DFT results

We ran r²SCAN on Zn2AlO2N (space group Cmc21) and found that its mass per unit volume is 5.02 g/cm3, its decomposition energy (negative if stable) is 35 meV per atom and its cohesion energy is 4.50 eV per atom. When a (221)-oriented surface of Ti2TcOs (space group Fm-3m) is calculated with r²SCAN, the work function Φ is 3.99 eV.